Calculated properties

PBEsol predicts that aluminum nitride (AlN) [Fm-3m, #225] (at 3 GPa) (remark: doubtful: it includes the strain energy of another functional's geometry) has an enthalpy difference with respect to wurtzite of 64.83 meV per atom.

PBE predicts that hawleyite (cadmium sulfide) (at 3 GPa) has an enthalpy difference with respect to wurtzite of 0.910 meV per atom.

r2SCAN gives zinc-blende SiGe [F-43m, #216] (at 2 GPa) an enthalpy difference with respect to wurtzite of -14.28 meV per atom.